First-principles data

SrCaCu2As2 (space group P-3m1), Si substituting for As, 1 in 8
functional: PBEsol+D3(BJ)
theoretical highest occupied to lowest unoccupied eigenvalue gap: 0.000 eV

SnGe7C2 (space group I-4m2), neutral antisite C on the Ge sublattice (C_Ge) (site 4 of 4), 50-atom cell
functional: r2SCAN meta-GGA
near-Fermi-level density of states (DOS, window half-width ≈ 0.4 eV): 0.214 states/eV per atom